Computed values

At the vdW-DF3-opt1 level, BeCdSSe in Pmm2, no. 25 shows a formation energy per atom of -0.8 eV atom⁻¹. At the PBEsol level, InGaAl₂Sb₂As₂ in Cm, no. 8 shows a formation energy per atom of -0.2 eV atom⁻¹. At the revTPSS level, Ti2WMoS2Se6 in Pmm2 (remark: doubtful: it includes the strain energy of another functional's geometry) shows a formation energy per atom of -0.8 eV atom⁻¹. At the r2SCAN+SOC level, CdHg3SeTe3 in R3m (remark: doubtful: it includes the strain energy of another functional's geometry) shows a formation energy per atom of -0.3 eV atom⁻¹. According to LDA, SrGaB₂O₆ in R3̄, no. 148 has a formation energy per atom of -2.6 eV atom⁻¹. At the MS0 level, Ba3Mn2O8 in R-3m shows a formation energy per atom of -2.6 eV atom⁻¹. At the PBEsol level, In₂Al₂As₃P in R3m, no. 160 shows a formation energy per atom of -0.3 eV atom⁻¹. At the r2SCAN level, ZnHg₄S₄Te in I4̄, no. 82 shows a formation energy per atom of -0.3 eV atom⁻¹. At the r2SCAN+rVV10 level, Mg₆PbO₈ (magnesium lead oxide) in Fm3̄m, no. 225 shows a formation energy per atom of -2.5 eV atom⁻¹. At the PBEsol level, Sc2TiS4 in Cmmm shows a formation energy per atom of -1.9 eV atom⁻¹. According to r2SCAN, Al₃InGa₂As₂P₄ in C2, no. 5 has a formation energy per atom of -0.6 eV atom⁻¹. At the PET-OMat-S+D3(BJ) (machine-learned potential) level, Au₂AsPSe₈ in P1, no. 1 shows a formation energy per atom of 0.1 eV atom⁻¹. According to SCAN+rVV10, pyrite-type ZnSe₂ has a formation energy per atom of -0.4 eV atom⁻¹. At the PBEsol level, CdAs₂PbO₆ in R3, no. 146 shows a formation energy per atom of -1.1 eV atom⁻¹. At the r2SCAN level, La₂Si (lanthanum silicide) in Cmcm, no. 63 shows a formation energy per atom of -0.6 eV atom⁻¹. According to r2SCAN, TlNbO4 in Pnc2 has a formation energy per atom of -2.0 eV atom⁻¹. At the r2SCAN+D3(BJ) level, RbZnBiF₆ (rubidium zinc bismuth fluoride) in P312, no. 149 (remark: doubtful: it includes the strain energy of another functional's geometry) shows a formation energy per atom of -2.6 eV atom⁻¹. According to r2SCAN+SOC, TaNb₂N₅ (tantalum niobium nitride) in Cmc2₁, no. 36 has a formation energy per atom of -1.1 eV atom⁻¹. According to SevenNet-0 (machine-learned potential), SrMgIn₂ intermetallic in Fm3̄m, no. 225 has a formation energy per atom of -0.3 eV atom⁻¹. According to LDA, Bi₂Ga₂STe₅ in R3m, no. 160 (remark: doubtful: it includes the strain energy of another functional's geometry) has a formation energy per atom of -0.2 eV atom⁻¹. According to r2SCAN, ScMgAlO4 in R3m has a formation energy per atom of -3.4 eV atom⁻¹. According to MACE-MPA-0 (machine-learned potential), YNb₃Al₈ intermetallic in R3m, no. 160 has a formation energy per atom of -0.3 eV atom⁻¹. According to PET-OMat-S (machine-learned potential), In₃AlSb₃As in Pmm2, no. 25 has a formation energy per atom of -0.1 eV atom⁻¹. According to PET-OMat-S (machine-learned potential), GaAl6P7 in I-4m2 has a formation energy per atom of -0.6 eV atom⁻¹. At the HSE06 level, Si₃C in R3̄m, no. 166 shows a formation energy per atom of 0.3 eV atom⁻¹. At the HSE06 level, CdAu2Al in Cm (remark: doubtful: it includes the strain energy of another functional's geometry) shows a formation energy per atom of -0.2 eV atom⁻¹. According to TM, MgZn4Se4Te in Imm2 (remark: doubtful: it includes the strain energy of another functional's geometry) has a formation energy per atom of -0.6 eV atom⁻¹. According to PBEsol, MgPtPdGe (magnesium platinum palladium germanide) in Pmmm, no. 47 has a formation energy per atom of -0.6 eV atom⁻¹. According to r2SCAN-L, Co₄PtAl₅ intermetallic in P4/mmm, no. 123 has a formation energy per atom of -0.6 eV atom⁻¹. At the rVV10 level, Bi₄P₂Se₃ in P3̄m1, no. 164 shows a formation energy per atom of -0.2 eV atom⁻¹. According to r2SCAN+D3(BJ)-ATM, La₂YScO₆ (lanthanum yttrium scandium oxide) in P6̄m2, no. 187 has a formation energy per atom of -3.5 eV atom⁻¹. At the HSE06 level, Au₂In intermetallic in I4/mmm, no. 139 (remark: doubtful: it includes the strain energy of another functional's geometry) shows a formation energy per atom of -0.2 eV atom⁻¹.